DFT results

r2SCAN run on Zn4TaPN6 (space group Cm) finished: computed direct band gap = 3.071 eV